1. Zr4C2NO [P2/m, #10]: HSE06 (remark: doubtful: it includes the strain energy of another functional's geometry) total energy with respect to the Cmmm-ordered phase -20.07 meV/atom
2. Sc4Te3Se [Cmmm, #65], 42% unlike-species pairs, Imma ordering: MS-B86bl (remark: doubtful: it includes the strain energy of another functional's geometry) total energy with respect to the Cmmm-ordered phase -0.478 meV/atom
3. Y4AsP2Sb [Imma, #74], 46% unlike-species pairs, Imma ordering: MACE-MPA-0 (machine-learned potential) total energy with respect to the Cmmm-ordered phase -25.66 meV/atom
4. Pb2CdSnTe4 [Imma, #74], 62% unlike-species pairs, Imma ordering: BEEF-vdW (remark: doubtful: it includes the strain energy of another functional's geometry) total energy with respect to the Cmmm-ordered phase -8.591 meV/atom
5. Y4IrTe3 [I4/mmm, #139]: optB88-vdW (remark: doubtful: it includes the strain energy of another functional's geometry) total energy with respect to the Cmmm-ordered phase 188.6 meV/atom
6. WTeO6 [P2/m, #10]: r2SCAN total energy with respect to the Cmmm-ordered phase 8.351 meV/atom
7. Ga2SbAs [Pmn21, #31]: MACE-MPA-0 (machine-learned potential) (remark: doubtful: a label or description may not fit the structure that was computed) total energy with respect to the Cmmm-ordered phase 19.04 meV/atom
8. CaSnBi2O8 [Imm2, #44]: PBEsol total energy with respect to the Cmmm-ordered phase 39.79 meV/atom
9. NiRuAl3 [Cmcm, #63]: HSE06 (remark: doubtful: it includes the strain energy of another functional's geometry) total energy with respect to the Cmmm-ordered phase 27.67 meV/atom
10. YTaBi2O8 [Immm]: SevenNet-0 (machine-learned potential) (remark: doubtful: the cells may differ in a second way, such as a distortion that only some of them made, so their differences needn't come from the stated change) total energy with respect to the Cmmm-ordered phase -14.47 meV/atom
11. CsRbF4 [C2/m, #12]: PET-MAD-S 1.6 (machine-learned potential) total energy with respect to the Cmmm-ordered phase -8.313 meV/atom
12. Rh6SnPb [Cm, #8]: HSE06 (remark: doubtful: it includes the strain energy of another functional's geometry) total energy with respect to the Cmmm-ordered phase -2.357 meV/atom